MACE-MPA-0 (machine-learned potential) predicts that the (100) face of titanium iridium oxide (TiIrO4) (Cmmm, No. 65) (d_slab = 6.4 Å) has a γ_surf of 0.9 J m-2.

DFT-LDA gives a (001)-oriented HfGa2-type Al2Ti surface (d_slab = 6.0 Å) (remark: doubtful: it includes the strain energy of another functional's geometry) a γ_surf of 1.8 J m-2.

GGA-PBE predicts that the (001) surface of monoclinic ZrO2 (P21/c) (5.2 Å film) (remark: doubtful: it includes the strain energy of another functional's geometry) has a γ_surf of 1.1 J m-2. Experiment gives ZrO2 (monoclinic, P21/c) a mean surface energy of 3.4 J/m² (surface enthalpy, anhydrous surface, averaged over facets, calorimetry on nanoparticles).

PET-OMat-S (machine-learned potential) predicts that the (010) face of gold copper antimonide (AuCuSb) (Pmm2, No. 25) (d_slab = 10.5 Å) has a γ_surf of 0.6 J m-2.

PET-OMAD-S (machine-learned potential) gives the (100) surface of PtIrGeSi (Pmn21) (7.2 Å film) a γ_surf of 1.8 J m-2.

MEAM (force field) gives a (110)-oriented intermetallic MnCoNi2 surface (Pmmm, No. 47) (d_slab = 3.9 Å) (remark: not the ground state) a γ_surf of 1.6 J m-2.

EAM (force field) gives a (100)-oriented intermetallic TiZr surface (Pmmn, No. 59) (d_slab = 10.7 Å) a γ_surf of 1.6 J m-2.

MACE-MPA-0 (machine-learned potential) predicts that a (010)-oriented GeNi2Si surface (Pmc2_1, No. 26) (d_slab = 5.7 Å) has a γ_surf of 1.8 J m-2.

GGA-PBE predicts that the (110) face of barium strontium oxide (BaSrO2) (P4/mmm, No. 123) (d_slab = 8.0 Å) (remark: doubtful: it includes the strain energy of another functional's geometry) has a γ_surf of 0.3 J m-2.

PET-OMat-S (machine-learned potential) predicts that the (100) surface of VNbO4 (Imm2) (4.0 Å film) has a γ_surf of 0.4 J m-2.

GGA-PBEsol gives the (001) face of titanium tin antimonide (Ti3Sn2Sb2) (C2/m, No. 12) (d_slab = 5.4 Å) a γ_surf of 0.7 J m-2.

RPBE gives a (11-20)-oriented BrNTi2 surface (P-6m2, No. 187) (d_slab = 9.3 Å) (remark: doubtful: it includes the strain energy of another functional's geometry) a γ_surf of 0.1 J m-2.

GGA-PBEsol predicts that the (10-10) face of hafnium tantalum carbide (HfTaC2) (R-3m, No. 166) (d_slab = 4.6 Å) has a γ_surf of 4.3 J m-2.

GGA-PBE gives a (110)-oriented intermetallic TiRuAgAl surface (F-43m, No. 216) (d_slab = 4.4 Å) a γ_surf of 1.4 J m-2.

PET-OMat-S+D3(BJ) (machine-learned potential) predicts that the (110) surface of RbNaHI (P4mm) (9.2 Å film) has a γ_surf of 0.2 J m-2.

GGA-PBE gives the (110) face of hafnium zirconium nitride (HfZrN2) (P4/mmm, No. 123) (d_slab = 4.5 Å) (remark: doubtful: it includes the strain energy of another functional's geometry) a γ_surf of 1.5 J m-2.

r2SCAN+D3(BJ)-ATM gives a (001)-oriented perovskite LaO3Sc surface (d_slab = 8.5 Å) a γ_surf of 1.5 J m-2.

GGA-PBEsol gives a (110)-oriented intermetallic Fe2CoPd surface (P4/mmm, No. 123) (d_slab = 7.6 Å) a γ_surf of 2.4 J m-2.

GGA-PBE predicts that the (11-20) face of silver scandium sulfide (AgScS2) (R3m, No. 160) (d_slab = 3.8 Å) has a γ_surf of 0.3 J m-2.

PW91 gives the (100) surface of PdNiGe2 (Pmn21) (7.1 Å film) (remark: doubtful: it includes the strain energy of another functional's geometry) a γ_surf of 1.3 J m-2.

SevenNet-0 (machine-learned potential) gives the (001) face of cobalt boride (CoB) (Pnma, No. 62) (d_slab = 5.8 Å) a γ_surf of 2.7 J m-2.

GGA-PBE predicts that a (100)-oriented intermetallic PdPb2Sn2 surface (P2/c, No. 13) (d_slab = 12.0 Å) has a γ_surf of 0.3 J m-2.

GGA-PBE gives the (010) face of scandium indium aluminum nitride (ScIn2AlN4) (Cm, No. 8) (d_slab = 5.1 Å) (remark: doubtful: it includes the strain energy of another functional's geometry) a γ_surf of 1.5 J m-2.

MACE-MPA-0 (machine-learned potential) predicts that the (110) face of zirconium titanium nitride (ZrTiN2) (P4/mmm, No. 123) (d_slab = 6.7 Å) has a γ_surf of 1.3 J m-2.

GGA-PBEsol gives a (110)-oriented B1 InP surface (d_slab = 3.9 Å) a γ_surf of 0.6 J m-2. Measurements on InP (F-43m) find a surface energy of 0.86 J/m² ((110) face, fracture surface energy).

MACE-MPA-0+D3(BJ) (machine-learned potential) gives the (100) face of mercury zinc telluride (Hg4ZnTe5) (I-4m2, No. 119) (d_slab = 9.3 Å) a γ_surf of 0.3 J m-2.

DFT-LDA gives the (010) surface of NiSi (Pmmn) (13.1 Å film) (remark: doubtful: it includes the strain energy of another functional's geometry) a γ_surf of 2.1 J m-2.

WC predicts that the (111) surface of Cu2O (Pn-3m) (12.2 Å film) (remark: doubtful: it includes the strain energy of another functional's geometry) has a γ_surf of 1.2 J m-2.

BLYP gives a (111)-oriented alpha′-Ag3In surface (Pm-3m, No. 221) (d_slab = 9.8 Å) (remark: doubtful: it includes the strain energy of another functional's geometry) a γ_surf of 0.1 J m-2.

DFT-LDA predicts that a (001)-oriented intermetallic WMo surface (P2_1/m, No. 11) (d_slab = 20.7 Å) (remark: doubtful: it includes the strain energy of another functional's geometry) has a γ_surf of 3.4 J m-2.

GGA-PBEsol gives the (110) surface of Ba2S3 (I41md) (6.2 Å film) a γ_surf of 0.5 J m-2.

PW91 predicts that the (100) face of yttrium aluminum silicide (Y2AlSi2) (Immm, No. 71) (d_slab = 8.1 Å) (remark: doubtful: it includes the strain energy of another functional's geometry) has a γ_surf of 1.4 J m-2.